DFT results

A (010) slab of Mg6S5Se (#12) (16.6 Å film) was studied in DFT (PBEsol), where its electron affinity (EA) equals 3.36 eV.
A (010) slab of Ag3BrI2 (#44) (13.5 Å film) was studied in MVS, where its electron affinity (EA) equals 3.88 eV.